DFT results

Within r2SCAN meta-GGA, Al₇CuSr₂ (space group P4mm) (elements: metals) is found to have a lowest E_f (antisite pair) of -0.17 eV.

Ho2InSe (space group Cmcm) was studied in r2SCAN meta-GGA, where its lowest E_f (antisite pair) equals 3.65 eV.

Within r2SCAN meta-GGA, Ag₂S₅Sr₂Zr (space group C2/m) is found to have a lowest E_f (antisite pair) of 1.30 eV.

Within r2SCAN meta-GGA, GeIn₂MgN₄ (space group Pmn2₁) (elements: metals) is found to have a lowest E_f (antisite pair) of 0.28 eV.

B20 PtAl (space group P213) was studied in r2SCAN meta-GGA, where its lowest E_f (antisite pair) equals 3.29 eV.

Within r²SCAN+rVV10, AgAl3As2Te2 (space group P-4m2) is found to have a lowest E_f (antisite pair) of 0.95 eV.

BFeV (space group P6̄2m) was studied in r2SCAN meta-GGA, where its lowest E_f (antisite pair) equals 1.42 eV.

Ge₄Y₅ (space group Cmce) was studied in r2SCAN meta-GGA (remark: another defect is cheaper), where its lowest E_f (antisite pair) equals 4.78 eV.

Cu2HgSnSeS3 (space group Cm) was studied in r2SCAN meta-GGA, where its lowest E_f (antisite pair) equals 0.17 eV.

Sc5Si4 (space group Pnma) was studied in r2SCAN meta-GGA (remark: another defect is cheaper), where its lowest E_f (antisite pair) equals 3.83 eV.

Within r²SCAN+U, B₂GeMgO₆ (space group R3̄) is found to have a lowest E_f (antisite pair) of 2.56 eV.

Y6BiS3 (space group P21/m) was studied in r2SCAN meta-GGA, where its lowest E_f (antisite pair) equals 3.90 eV.

Al₆Cu₆Y (space group Immm) was studied in r2SCAN meta-GGA, where its lowest E_f (antisite pair) equals 0.27 eV.

NaCl-type MgTe was studied in r²SCAN+rVV10 (remark: another defect is cheaper), where its lowest E_f (antisite pair) equals 7.44 eV.

Within r2SCAN meta-GGA, damiaoite (In₂Pt) is found to have a lowest E_f (antisite pair) of 2.59 eV.

NTa₂Zr (space group P4/nmm) was studied in r2SCAN meta-GGA, where its lowest E_f (antisite pair) equals 1.83 eV.

Ge₂Ta₃ (space group P4/mbm) was studied in r2SCAN meta-GGA, where its lowest E_f (antisite pair) equals 3.17 eV.

Within r2SCAN meta-GGA, Au₂BaGa₂ (space group Pnma) is found to have a lowest E_f (antisite pair) of 0.25 eV.

Within r²SCAN+rVV10, Ag₂BGaSe₄ (space group I4̄) is found to have a lowest E_f (antisite pair) of 0.38 eV.

Within r2SCAN meta-GGA, ordered Pd₂Ge₀.₅Si₀.₅ (space group Pnma) is found to have a lowest E_f (antisite pair) of 0.25 eV.

Within r2SCAN meta-GGA, CaCu₁₂ (space group I4/mmm) is found to have a lowest E_f (antisite pair) of 2.42 eV.

Y3GaTe2 (space group Immm) was studied in r2SCAN meta-GGA, where its lowest E_f (antisite pair) equals 0.47 eV.

Sc4TiCo5 (space group P4/mmm) was studied in r2SCAN meta-GGA, where its lowest E_f (antisite pair) equals -0.08 eV.

Within r²SCAN+rVV10, CuRhTe₄ (space group P2/m) is found to have a lowest E_f (antisite pair) of 0.79 eV.

Within r2SCAN meta-GGA, AgKS (space group Pnma) (remark: another defect is cheaper) is found to have a lowest E_f (antisite pair) of 1.29 eV.

BaMn₂Sn₂ (space group I4/mmm) was studied in r2SCAN meta-GGA, where its lowest E_f (antisite pair) equals 1.97 eV.

Within r2SCAN meta-GGA, Al₄Au₄La₃ (space group Immm) is found to have a lowest E_f (antisite pair) of 0.84 eV.

Within r2SCAN meta-GGA, FeNi (space group I4₁/amd) (elements: metals) is found to have a lowest E_f (antisite pair) of -0.11 eV.

stannite Cu₂GeS₄Zn was studied in HSE06 hybrid DFT, where its lowest E_f (antisite pair) equals 0.22 eV.

ordered BeSn₀.₅Si₀.₅P₂ (space group I4̄) was studied in HSE06 hybrid DFT, where its lowest E_f (antisite pair) equals 0.06 eV.

B₂Fe₅ (space group C2/c) (elements: metals) was studied in r2SCAN meta-GGA (remark: another defect is cheaper), where its lowest E_f (antisite pair) equals 3.19 eV.

Within r2SCAN meta-GGA, Cu2MgSnTe4 (space group I-4) (elements: metals) is found to have a lowest E_f (antisite pair) of 0.10 eV.